Simulation summary

Calculations on rhombohedral Hg₂STe (R3m) with DFT (PBE) (remark: doubtful: it includes the strain energy of another functional's geometry) yield a ΔE_f of -0.1 eV/atom.
Calculations on tetragonal GeSi₂C₂Sn (I4̄m2) with PET-MAD-S 1.6 (machine-learned potential) yield a ΔE_f of 0.4 eV/atom.
Calculations on Pd4Te3S5 (R3) with MACE-MPA-0 (machine-learned potential) yield a ΔE_f of -0.2 eV/atom.
With PET-OMAD-S (machine-learned potential), we obtain for triclinic SnGe₅Si₁₀ (P1) a ΔE_f of 0.0 eV/atom.
With PET-OMat-S (machine-learned potential), we obtain for Zr2AlN (P63/mmc) a ΔE_f of -1.1 eV/atom.
Calculations on cubic In₂PAs (P2₁3) with DFT (PBE) yield a ΔE_f of -0.1 eV/atom.
Calculations on monoclinic Ga₄AlIn₃As₈ (Pm) with DFT (PBEsol) (remark: doubtful: it includes the strain energy of another functional's geometry) yield a ΔE_f of -0.3 eV/atom.
Calculations on 3R-TaS₂ with PET-MAD-S 1.6 (machine-learned potential) (remark: doubtful: it includes the strain energy of another functional's geometry) yield a ΔE_f of -1.2 eV/atom. In experiments on TaS2 (hexagonal), the formation enthalpy is -354 kJ/mol (298 K).
Calculations on γ-CuI (F4̄3m) with DFT (PBEsol) yield a ΔE_f of -0.3 eV/atom. In the lab, it shows a formation enthalpy of -67.8 kJ/mol (298.15 K).
With MACE-MPA-0 (machine-learned potential), we obtain for a sheet of MoSSe (P3m1) (1 layer) (remark: doubtful: it includes the strain energy of another functional's geometry) a ΔE_f of -0.8 eV/atom.
Calculations on rhombohedral Pb₂STe (R3̄m) with DFT (PBEsol) yield a ΔE_f of -0.4 eV/atom.
Calculations on a free-standing 2D crystal of rhombohedral MgSiTe₃ (R3m) (1-layer) with rVV10 yield a ΔE_f of -0.1 eV/atom.
With LAK, we obtain for rhombohedral GaAl₃O₆ (R3) (remark: doubtful: it includes the strain energy of another functional's geometry) a ΔE_f of -3.0 eV/atom.
With r2SCAN meta-GGA, we obtain for rhombohedral MgPbSe₂ (R3̄m) a ΔE_f of -1.0 eV/atom.
With PBE+D3(BJ), we obtain for monoclinic CdCaI₄ (P2/m) a ΔE_f of -1.4 eV/atom.
With AM05, we obtain for rhombohedral AlGaAsSb (R3m) (remark: doubtful: it includes the strain energy of another functional's geometry) a ΔE_f of -0.2 eV/atom.